First-principles data

| Formula | Space group | Functional | Result |
|---|---|---|---|
| Sr$_2$LaSbO$_6$ | P2$_1$/c | DFT (r2SCAN) | per-axis rms displacement of Sr atoms from equilibrium at 298 K 0.091 Å; per-axis rms displacement of La atoms from equilibrium at 298 K 0.072 Å; per-axis rms displacement of Sb atoms from equilibrium at 298 K 0.057 Å; per-axis rms displacement of O atoms from equilibrium at 298 K 0.098 Å |
| Y$_5$Ni$_2$Bi | I4/mcm | DFT (r2SCAN) | per-axis rms displacement of Y atoms from equilibrium at 298 K 0.123 Å; per-axis rms displacement of Ni atoms from equilibrium at 298 K 0.119 Å; per-axis rms displacement of Bi atoms from equilibrium at 298 K 0.103 Å |
| SrMg2V2O8 | I41cd | DFT (r2SCAN) | per-axis rms displacement of Sr atoms from equilibrium at 298 K 0.106 Å; per-axis rms displacement of Mg atoms from equilibrium at 298 K 0.078 Å; per-axis rms displacement of V atoms from equilibrium at 298 K 0.068 Å; per-axis rms displacement of O atoms from equilibrium at 298 K 0.091 Å |
| SrCoAs2O7 | P21/c | r²SCAN+U | per-axis rms displacement of Sr atoms from equilibrium at 298 K 0.093 Å; per-axis rms displacement of Co atoms from equilibrium at 298 K 0.087 Å; per-axis rms displacement of As atoms from equilibrium at 298 K 0.077 Å; per-axis rms displacement of O atoms from equilibrium at 298 K 0.102 Å |
| GaHf$_3$N$_2$ | P6$_3$/mmc | DFT (r2SCAN) | per-axis rms displacement of Ga atoms from equilibrium at 298 K 0.092 Å; per-axis rms displacement of Hf atoms from equilibrium at 298 K 0.054 Å; per-axis rms displacement of N atoms from equilibrium at 298 K 0.061 Å |
| MnCr$_2$S$_4$ (manganese thiochromite) | C2/m | DFT (r2SCAN) | per-axis rms displacement of Mn atoms from equilibrium at 298 K 0.100 Å; per-axis rms displacement of Cr atoms from equilibrium at 298 K 0.076 Å; per-axis rms displacement of S atoms from equilibrium at 298 K 0.080 Å |
| InAlRuO$_6$ | P$\bar{3}$1c | DFT (r2SCAN) | per-axis rms displacement of In atoms from equilibrium at 298 K 0.065 Å; per-axis rms displacement of Al atoms from equilibrium at 298 K 0.066 Å; per-axis rms displacement of Ru atoms from equilibrium at 298 K 0.055 Å; per-axis rms displacement of O atoms from equilibrium at 298 K 0.073 Å |
| RbNaO | P4/nmm | DFT (r2SCAN) | per-axis rms displacement of Rb atoms from equilibrium at 298 K 0.150 Å; per-axis rms displacement of Na atoms from equilibrium at 298 K 0.118 Å; per-axis rms displacement of O atoms from equilibrium at 298 K 0.115 Å |
| La$_2$O$_3$ (lanthana) | R$\bar{3}$c | DFT (r2SCAN) | per-axis rms displacement of La atoms from equilibrium at 298 K 0.078 Å; per-axis rms displacement of O atoms from equilibrium at 298 K 0.099 Å |
| Ca$_2$BiCrO$_6$ | Cmc2$_1$ | r²SCAN+U | per-axis rms displacement of Ca atoms from equilibrium at 298 K 0.097 Å; per-axis rms displacement of Bi atoms from equilibrium at 298 K 0.082 Å; per-axis rms displacement of Cr atoms from equilibrium at 298 K 0.082 Å; per-axis rms displacement of O atoms from equilibrium at 298 K 0.103 Å |
| NaCuZr$_2$F$_{11}$ | P$\bar{1}$ | DFT (r2SCAN) | per-axis rms displacement of Na atoms from equilibrium at 298 K 0.163 Å; per-axis rms displacement of Cu atoms from equilibrium at 298 K 0.094 Å; per-axis rms displacement of Zr atoms from equilibrium at 298 K 0.084 Å; per-axis rms displacement of F atoms from equilibrium at 298 K 0.152 Å |
| BaAgTeF | P4/nmm | r²SCAN+rVV10 | per-axis rms displacement of Ag atoms from equilibrium at 298 K 0.166 Å; per-axis rms displacement of Ba atoms from equilibrium at 298 K 0.107 Å; per-axis rms displacement of Te atoms from equilibrium at 298 K 0.118 Å; per-axis rms displacement of F atoms from equilibrium at 298 K 0.120 Å |
| Na$_4$GeO$_4$ (sodium orthogermanate) | P$\bar{1}$ | DFT (r2SCAN) | per-axis rms displacement of Na atoms from equilibrium at 298 K 0.112 Å; per-axis rms displacement of Ge atoms from equilibrium at 298 K 0.077 Å; per-axis rms displacement of O atoms from equilibrium at 298 K 0.102 Å |
| MgHfRh2 | Fm-3m | DFT (r2SCAN) | per-axis rms displacement of Mg atoms from equilibrium at 298 K 0.073 Å; per-axis rms displacement of Hf atoms from equilibrium at 298 K 0.062 Å; per-axis rms displacement of Rh atoms from equilibrium at 298 K 0.064 Å |
| AgInTeSe | I212121 | r²SCAN+rVV10 | per-axis rms displacement of Ag atoms from equilibrium at 298 K 0.205 Å; per-axis rms displacement of In atoms from equilibrium at 298 K 0.140 Å; per-axis rms displacement of Te atoms from equilibrium at 298 K 0.145 Å; per-axis rms displacement of Se atoms from equilibrium at 298 K 0.147 Å |
| Na$_4$RuH$_6$ | R$\bar{3}$c | DFT (r2SCAN) | per-axis rms displacement of Na atoms from equilibrium at 298 K 0.154 Å; per-axis rms displacement of Ru atoms from equilibrium at 298 K 0.101 Å; per-axis rms displacement of H atoms from equilibrium at 298 K 0.176 Å |